Simulation summary

We ran r²SCAN ΔSCF on r²SCAN+rVV10 geometries on an O atom (in C2H5OSi; bonded to C and Si) of the adsorbed product of the step O-H* + (O)2Si(OEt)2* → (O)3Si(OEt)* + EtOH (earlier: Si(OEt)4 binds at O-H and loses OEt as EtOH, then the grafted group loses OEt as EtOH to another O-H) on amorphous SiO₂ with a surface OH density of 4.1 nm⁻² (adsorption density 0.69 nm⁻²) (remark: its lab check passed, but had no case like this; one small patch, and a learned potential made the glass; the surface is metastable, as it has a lower form; the product may have lower forms) and found that its core-level O 1s binding energy (from the vacuum level of the adsorbate-free surface, calibrated to one measured line) is 537.81 eV, its core-level O 1s binding-energy shift (relative to the substrate's own line) is -0.39 eV, its initial-state part of the O 1s shift (relative to the substrate's own line) is -0.53 eV and its final-state (screening) part of the O 1s shift (relative to the substrate's own line) is 0.14 eV.